DFT results

[PBEsol on HSE06 geometries] HfO₂ (space group Pca2₁), complex formed by a Sc substitutional on Hf and a N substitutional on O, charge state +3, total spin 1/2, O site with CN = 3 (avg. O–Hf 2.10 Å), point group ≈ C1 (remark: the electron may be partly the host's own): integrated spin density summed over all Hf sites = 0.03 electrons, integrated spin density summed over all N sites = 0.50 electrons, integrated spin density summed over all O sites = 0.45 electrons, integrated spin density summed over all Sc sites = 0.03 electrons